Formula  Space group  Functional  Intrinsic a-axis conductivity per unit relaxation time (σa/τ) at T = 600 K [×10¹⁸ per Ω m s]  Intrinsic a-axis conductivity per unit relaxation time (σa/τ) at T = 900 K [×10¹⁸ per Ω m s]  Intrinsic b-axis conductivity per unit relaxation time (σb/τ) at T = 600 K [×10¹⁸ per Ω m s]  Intrinsic b-axis conductivity per unit relaxation time (σb/τ) at T = 900 K [×10¹⁸ per Ω m s]  Intrinsic σ/τ along c at 600 K [×10¹⁸ per Ω m s]  Intrinsic σ/τ along c at 900 K [×10¹⁸ per Ω m s]
TcP3  Pnma  HSE06 + spin-orbit coupling  0.0010  0.031  0.00061  0.032  0.0012  0.043